We ran r2SCAN on Fe4Ir3Al (Pmmm, no. 47) and found that its largest atomic moment is 3.25 μB, its magnetisation is 1.55 T, its size of the spin polarisation at Fermi level is 0.00 % and its lead of parallel spins over the best other order is 25 meV per magnetic atom.
When CuCrO4 (P-1, no. 2) is calculated with r2SCAN+U+rVV10, the largest atomic moment is 0.69 μB, the magnetisation is 0.00 T and the lead of parallel spins over the best other order is -25.4 meV per magnetic atom.
We ran r2SCAN on ZrCoNiAl (F-43m) and found that its largest atomic moment is 1.47 μB, its magnetisation is 0.41 T, its size of the spin polarisation at Fermi level is 91 % and its lead of parallel spins over the best other order is 31 meV per magnetic atom.
We ran r2SCAN on Bi4Nb10TcTeO36 (P1, no. 1) and found that its largest atomic moment is 1.51 μB, its magnetisation is 0.00 T and its lead of parallel spins over the best other order is -1 meV per magnetic atom.
We ran r2SCAN+rVV10 on Ba2Nd2Mg2H (I-4, no. 82) (remark: 4f moments left out; the magnetic order is undecided) and found that its largest atomic moment is 0.03 μB, its magnetisation is 0.03 T and its size of the spin polarisation at Fermi level is 11 %.
When Ni5RuPt5Cu (Pmmm) is calculated with r2SCAN, the largest atomic moment is 1.78 μB, the magnetisation is 0.60 T, the size of the spin polarisation at Fermi level is 55 % and the lead of parallel spins over the best other order is 7 meV per magnetic atom.
We ran r2SCAN+U+rVV10 on Cu9O8(O2) (P-1, no. 2) and found that its largest atomic moment is 0.65 μB, its magnetisation is 0.00 T and its lead of parallel spins over the best other order is -59 meV per magnetic atom.
We ran r2SCAN on KCr4S8 (R-3m) (remark: the magnetic order is undecided) and found that its largest atomic moment is 2.38 μB, its magnetisation is 0.00 T, its size of the spin polarisation at Fermi level is 0.00 % and its lead of parallel spins over the best other order is -2 meV per magnetic atom.